First-principles data

| formula | system | method | remark | Co 2p3/2 binding energy (referenced to the Fermi level, calibrated to one measured line) [eV] |
|---|---|---|---|---|
| pristine cobalt (0001) substrate | surface Co atom (bonded to H and 9 Co; level with the adsorbate-free surface's top heavy atom; one of 2 alike) beside the adsorbed product of the step NMe2* → MeN=CH2* + H* (earlier: NMe2 is adsorbed alone), surface concentration Γ = 1.19 nm⁻² | PBEsol ΔSCF on r2SCAN+rVV10 geometries | its lab check passed, but had no case like this; its calibration, in a metal, may not carry over; the product may have lower forms; about the mean of a spin-split line | 778.21 |
| pristine molybdenum (110) substrate | Co atom (in C11H10Co2O5; bonded to 4 C and Co, and to Mo of the surface) of the adsorbed product of the step CCTBA → CO* + C11H10Co2O5* (CCTBA dissociates at its Co-C bond), surface concentration Γ = 0.89 nm⁻² | RPBE ΔSCF on r2SCAN+rVV10 geometries | its lab check passed, but had no case like this; its calibration, in a metal, may not carry over; the product may have lower forms; less sure for a transition metal in a compound | 779.28 |